Calculated properties

compound & space group & case & functional & remark & result \\
\hline
La$_{2}$MgGeO$_{6}$ & R$\bar{3}$ & uniaxial strain ∥ [11$\bar{2}$0]: +1% & PBEsol & doubtful: the cells may differ in a second way, such as a distortion that only some of them made, so their differences needn't come from the stated change & lowest zone-center optical phonon frequency (negative if imaginary) 74.90 cm⁻¹ \\
SnCdPb$_{2}$Se$_{4}$ & R3m & - & PBEsol & - & lowest zone-center optical phonon frequency (negative if imaginary) 44.21 cm⁻¹; direction-averaged lattice contribution to the thermal conductivity at 300 K 0.927 W/(m K); κ$_{lat}$ ⊥ c at 300 K 0.908 W/(m K); κ$_{L}$ along the c axis at 300 K 0.966 W/(m K); lattice thermal conductivity (κ$_{xx}$ + κ$_{yy}$ + κ$_{zz}$)/3 at 300 K with one isotope per element 0.929 W/(m K) \\
W$_{3}$Ta$_{2}$Ti & Cmm2 & - & PET-OMAD-S (machine-learned potential) & - & lowest zone-center optical phonon frequency (negative if imaginary) 25.91 cm⁻¹ \\
ZnSrC$_{2}$O$_{6}$ & R$\bar{3}$ & - & r2SCAN+D3(BJ) & - & lowest zone-center optical phonon frequency (negative if imaginary) 73.81 cm⁻¹; average high-frequency dielectric constant 2.854; long-wavelength index of refraction (isotropic average) 1.689; double refraction (n$_{e}$ − n$_{o}$) -0.194 \\
VTaSr$_{3}$O$_{8}$ & R3m & lattice parameters set to Sr$_{3}$VAsO$_{8}$ values & r2SCAN+D3(BJ)-ATM & - & lowest zone-center optical phonon frequency (negative if imaginary) -143.6 cm⁻¹; average high-frequency dielectric constant 3.601; long-wavelength index of refraction (isotropic average) 1.898; double refraction (n$_{e}$ − n$_{o}$) 0.024 \\
alpha-V2O5 & Pmmn & +1.5% uniaxial strain along [010] & r2SCAN & - & lowest zone-center optical phonon frequency (negative if imaginary) 68.03 cm⁻¹ \\
LaCuSeTe & R-3m & - & SevenNet-l3i5 (machine-learned potential) & - & lowest zone-center optical phonon frequency (negative if imaginary) 25.65 cm⁻¹ \\
ScRbO$_{2}$ & P4/nmm & at 3 GPa & PBEsol & - & lowest zone-center optical phonon frequency (negative if imaginary) 75.25 cm⁻¹; average high-frequency dielectric constant 3.426; long-wavelength index of refraction (isotropic average) 1.851; double refraction (n$_{e}$ − n$_{o}$) 0.066 \\
RuWHfC & P$\bar{6}$m2 & - & SevenNet-l3i5 (machine-learned potential) & - & lowest zone-center optical phonon frequency (negative if imaginary) 45.38 cm⁻¹ \\
PtTa$_{3}$N & Pmmm & - & MACE-MPA-0 (machine-learned potential) & - & lowest zone-center optical phonon frequency (negative if imaginary) 51.09 cm⁻¹ \\
Ag3P & Pmmn & - & PBEsol & - & lowest zone-center optical phonon frequency (negative if imaginary) -48.72 cm⁻¹ \\
Ga$_{5}$P$_{4}$Sb & I$\bar{4}$m2 & - & HSE06 & - & lowest zone-center optical phonon frequency (negative if imaginary) 58.58 cm⁻¹ \\
Sn$_{3}$Ag & R$\bar{3}$m & - & PBEsol & - & lowest zone-center optical phonon frequency (negative if imaginary) 77.69 cm⁻¹ \\
BAl$_{3}$AsSb$_{3}$ & R3m & - & r2SCAN & - & lowest zone-center optical phonon frequency (negative if imaginary) 48.16 cm⁻¹ \\
Cd$_{4}$SnSe$_{5}$ & I$\bar{4}$ & ε$_{biax}$ = +1% in the (001) plane & PBEsol & - & lowest zone-center optical phonon frequency (negative if imaginary) 37.19 cm⁻¹; average high-frequency dielectric constant 8.329; long-wavelength index of refraction (isotropic average) 2.886 \\
MoPd5 & Cmmm & - & MACE-MPA-0 (machine-learned potential) & - & lowest zone-center optical phonon frequency (negative if imaginary) 102.5 cm⁻¹ \\
CeOHI & R$\bar{3}$m & - & MACE-MPA-0+D3(BJ) (machine-learned potential) & - & lowest zone-center optical phonon frequency (negative if imaginary) 38.82 cm⁻¹ \\
CdMgS2 & Pmn21 & -2.4% uniaxial strain along [001] & PBEsol & - & lowest zone-center optical phonon frequency (negative if imaginary) 51.01 cm⁻¹; average high-frequency dielectric constant 5.061; long-wavelength index of refraction (isotropic average) 2.250 \\
Pt$_{2}$Si & I4/mmm & shear strain of +1.8% between the [110] and [001] directions & HISS & - & lowest zone-center optical phonon frequency (negative if imaginary) 146.5 cm⁻¹ \\
SnCd$_{2}$Cs$_{2}$Te$_{4}$ & C2/m & - & PBEsol & - & lowest zone-center optical phonon frequency (negative if imaginary) 35.33 cm⁻¹; average high-frequency dielectric constant 8.287; long-wavelength index of refraction (isotropic average) 2.879 \\
CuSr$_{2}$O$_{3}$ & Immm & ε$_{biax}$ = -2% in the (010) plane & PET-OMAD-S (machine-learned potential) & - & lowest zone-center optical phonon frequency (negative if imaginary) 122.0 cm⁻¹ \\
GaZn$_{2}$LiO$_{4}$ & I$\bar{4}$2m & - & PBEsol & - & lowest zone-center optical phonon frequency (negative if imaginary) 149.0 cm⁻¹; average high-frequency dielectric constant 4.000; direction-averaged lattice contribution to the thermal conductivity at 300 K 22.79 W/(m K); κ$_{lat}$ ⊥ c at 300 K 21.05 W/(m K); κ$_{L}$ along the c axis at 300 K 26.26 W/(m K); lattice thermal conductivity (κ$_{xx}$ + κ$_{yy}$ + κ$_{zz}$)/3 at 300 K with one isotope per element 24.07 W/(m K) \\
CoRuZrSi$_{2}$ & I$\bar{4}$m2 & - & HSE06 & - & lowest zone-center optical phonon frequency (negative if imaginary) 128.4 cm⁻¹ \\
ZnNi$_{3}$Ag$_{2}$ & P4/mmm & - & HSE06 & doubtful: it relaxed to a cell whose proportions differ from the given one's by over 8% & lowest zone-center optical phonon frequency (negative if imaginary) 100.8 cm⁻¹ \\
GaIn$_{3}$P$_{3}$As & Pm & at 6 GPa & HSE06 & - & lowest zone-center optical phonon frequency (negative if imaginary) 52.81 cm⁻¹ \\
BaS$_{2}$ & Immm & +3.6% (010) biaxial strain, out-of-plane dimension fixed & r2SCAN & - & lowest zone-center optical phonon frequency (negative if imaginary) 89.05 cm⁻¹ \\
TaRuNiCu & Pmmm & -0.8% biaxial strain in the (001) plane & HSE06 & - & lowest zone-center optical phonon frequency (negative if imaginary) 129.3 cm⁻¹ \\
MgAg2GeSe4 & I-4 & - & r2SCAN & - & lowest zone-center optical phonon frequency (negative if imaginary) 20.78 cm⁻¹ \\
Al$_{2}$AuTi & P4/mmm & - & SevenNet-0 (machine-learned potential) & - & lowest zone-center optical phonon frequency (negative if imaginary) 92.71 cm⁻¹ \\
Li$_{2}$KPO$_{3}$S & Cm & - & PBEsol & - & lowest zone-center optical phonon frequency (negative if imaginary) 83.08 cm⁻¹; average high-frequency dielectric constant 3.050; long-wavelength index of refraction (isotropic average) 1.746 \\
TaYBa$_{2}$O$_{6}$ & C2/m & - & MACE-MPA-0 (machine-learned potential) & - & lowest zone-center optical phonon frequency (negative if imaginary) 22.21 cm⁻¹ \\
D03 Fe$_{3}$Ge & - & uniaxial strain ∥ [111]: -1.2% & PBEsol & - & lowest zone-center optical phonon frequency (negative if imaginary) 219.0 cm⁻¹ \\